DFT results

DyCoSi2 (space group Cmcm, orthorhombic) / RPBE (remark: −2.09 eV on another face) / adsorption energy of atomic sulfur at the GGA-RPBE level -1.80 eV
Y3PdSn3 (space group C2/m), (010) surface, slab: large / RPBE / adsorption energy of atomic sulfur at the GGA-RPBE level -3.726 eV
SmNiGa2 (space group Cmmm, orthorhombic), (131) surface plane / RPBE / adsorption energy of atomic sulfur at the GGA-RPBE level -2.03 eV
Ag2AuInBi2 (space group Cmcm, orthorhombic), (100) surface plane / RPBE (remark: relaxed again to a volume 9% larger than its try's) / adsorption energy of atomic sulfur at the GGA-RPBE level -0.44 eV
stumpflite (PtSb) / RPBE / adsorption energy of atomic sulfur at the GGA-RPBE level 0.23 eV
CaPtSi3 (space group I4mm, tetragonal), (100) surface plane / RPBE / adsorption energy of atomic sulfur at the GGA-RPBE level -1.67 eV
PrPdHg5 (space group P4/mmm), (001) surface / RPBE (remark: relaxed again to a volume 8% larger than its try's) / adsorption energy of atomic sulfur at the GGA-RPBE level -0.02 eV / ΔE_ads(SH) at the RPBE level -0.28 eV / relative adsorption energy E_ad(S) − E_ad(SH) at the RPBE level 0.26 eV
YNiBC (space group P4/nmm, tetragonal), (001) surface plane, slab: large / RPBE / adsorption energy of atomic sulfur at the GGA-RPBE level -1.25 eV